{"compound": "am-SiO2 with a surface OH concentration of 4.1 per nm²", "system": "surface Si atom (bonded to H and 3 O; 3.5 Å below the adsorbate-free surface's top heavy atom) beside reacted BH3 (split into BH2 (on O) and H (on Si)), coverage 0.69 per nm²", "method": "PBEsol ΔSCF on r2SCAN+rVV10 geometries", "remark": "its lab check passed, but had no case like this; one small patch, and a learned potential made the glass; the surface is metastable, as it has a lower form; other products may be lower", "core-level Si 2p3/2 binding energy (from the vacuum level of the adsorbate-free surface, calibrated to one measured line) [eV]": 108.16, "core-level Si 2p3/2 binding-energy shift (relative to the substrate's own line) [eV]": -0.43}